First-principles data

Task: estimate the HSE06 hybrid DFT result for titanium-site lead (next to 4 Nb and 8 Si) in Ti2NbVSi4 (Pmmm, No. 47) (25% Pb).
Answer: DOS within ~0.4 eV of E_F 0.369 states/eV per atom

Task: estimate the mBEEF result for Cs3RbBr4F4 (Amm2, No. 38).
Answer: effective mass of electrons 1.82 mₑ

Task: estimate the r²SCAN+D3(BJ)+SOC result for Sc2InN3 (001) (Pmmn, No. 59) (9.6 Å film).
Answer: surface energy σ 2.28 J/m2

Q: What does HSE06 hybrid DFT give for TlI3 (Pnma, No. 62)?
A: The calculated E_g is 2.60 eV.

Q: What does r2SCAN meta-GGA give for a neutral helium interstitial in Ir3B2 (Fdd2, No. 43) (30-atom cell)?
A: The maximum host-atom displacement is 0.162 Å.

Task: estimate the DFT (PBEsol) result for the (100) surface of RbAuSe (Cmcm) (13.5 Å film).
Answer: surface energy σ 0.17 J/m2

Task: estimate the DFT (PBEsol) result for SnGeSi (010) (Imma, No. 74) (4.2 Å film, hydrogen-capped).
Answer: ionization energy 4.17 eV

Task: estimate the DFT (PBEsol) result for MnFe3CoNi (110) (P4mm, No. 99) (3.5 Å film) (remark: doubtful: the run may have ended in a false, metastable or unconverged electronic or spin state).
Answer: net spin moment 2.48 μ_B/atom